According to r²SCAN, SrCaGe2N4 in I-4 (remark: signs depend on the cell's orientation) has a piezoelectric strain constant d14 of 6.6 pC/N, a piezoelectric strain constant d15 of 2.9 pC/N, a piezoelectric strain constant d31 of 3.4 pC/N and a piezoelectric strain constant d36 of 69.3 pC/N.